Simulation summary

r2SCAN+rVV10 with HSE06 band edges predicts that cubic germanium telluride (110) deposited on cubic titanium nickel tin (110) has a ΔE_v (GeTe relative to TiNiSn) of 0.616 eV and a ΔE_c (GeTe relative to TiNiSn) of 0.303 eV.